Calculated properties

r2SCAN predicts that rutile TaO2 [P4_2/mnm] (+0.5% isotropic strain within the (001) plane) has an ε⊥ (normal to the (001) plane) of -0.399 %.

PBE gives C1 Na1 [I4_1/acd] (+2.25% isotropic strain within the (001) plane) an ε⊥ (normal to the (001) plane) of -1.224 %.

PBE predicts that Nb1 O8 Si2 Y1 [I-4] (-3.6% isotropic strain within the (001) plane) has an ε⊥ (normal to the (001) plane) of 3.986 %.

PBE predicts that Al2 Cu1 Ni1 [P4/mmm] (-1% isotropic strain within the (001) plane) has an ε⊥ (normal to the (001) plane) of 1.384 %.

r2SCAN predicts that As1 O8 P1 Sc2 [I-4m2] (+1.5% isotropic strain within the (001) plane) has an ε⊥ (normal to the (001) plane) of -0.853 %.

PBEsol predicts that Ge1 Hf1 O8 Si2 [I-4m2] (-2% isotropic strain within the (001) plane) has an ε⊥ (normal to the (001) plane) of 1.579 %.

PBEsol predicts that Co6 In1 N2 Sc1 [P4/mmm] (-3% isotropic strain within the (001) plane) has an ε⊥ (normal to the (001) plane) of 2.533 %.

PBEsol predicts that Al4 Co1 Rh2 Ru1 [P4mm] (-2.25% isotropic strain within the (001) plane) has an ε⊥ (normal to the (001) plane) of 1.808 %.

PBE gives Si3 Sn1 [P-4m2] (+3% isotropic strain within the (001) plane) an ε⊥ (normal to the (001) plane) of -2.390 %.

PBE gives Nb1 O8 Sc1 Si2 [I-4m2] (+1.2% isotropic strain within the (001) plane) an ε⊥ (normal to the (001) plane) of -0.727 %.

PBE predicts that La4 Pb1 Sb2 [I-42d] (+0.8% isotropic strain within the (001) plane) has an ε⊥ (normal to the (001) plane) of -0.490 %.

PBEsol gives Mg2ZnO3 [I4/mmm] (+1.5% biaxial strain in the (001) plane) an ε⊥ (normal to the (001) plane) of -1.125 %.